First-principles data

[PBE] PrDy3CoS7 in Cm: formation enthalpy = -1.9 eV atom⁻¹